Simulation summary

At the HSEsol level, N4OSiThY2 (space group I4/mcm) shows a calculated minimum direct band gap of 3.07 eV, a calculated energy gap including spin-orbit interaction of 3.07 eV, a calculated density of 7.82 g/cc and a signed distance to the hull of all other phases (positive above) of -24 meV/atom.
At the HSE06 hybrid DFT level, AsGa2InSb2 (space group Cmc21) shows a calculated VBM–CBM gap of 0.75 eV.